Computed values

According to rev-vdW-DF2, the surface reaction CH3CH2OH* → CH3CH2O* + H* over Mo(110) in the presence of 2.3 adsorbed acac groups per nm² (1.75 nm² cell, acac: acetylacetonate) (remark: the layer has a lower arrangement that the search missed; the barrier may be too high, as the path starts above the reactants' lowest state) has an O–H distance in the transition state, breaking bond of 1.19 angstrom, an imaginary frequency of the transition state (magnitude, rigid slab) of 1078 1/cm, a net Bader charge of the adsorbate at the transition state of -0.35 e and a ZPVE correction to the forward barrier height of -0.20 eV.